Computed values

Q: What does ωB97X-D3(BJ) give for gaseous AlCl2(iPr-amd) (name: dichloro(N,N'-diisopropylacetamidinato)aluminium)?
A: The charge on the Al atom from Hirshfeld population analysis (HPA) is 0.44 e, the Hirshfeld charge per Cl atom is -0.25 e and the Hirshfeld charge on the N,N'-diisopropylacetamidinato ligand is 0.07 e.